DD-PBE0 run on an O vacancy in amorphous InGaZnO4 of low density (5.24 g/cm³), 168-atom sample no. 5, Fermi level at the conduction band minimum, against ½O2 (remark: a learned potential made the glass; not checked against measurements; corrected for the glass's own relaxation) finished: ΔE_f of the most stable configuration among the sites, q = +2 = 3.12 eV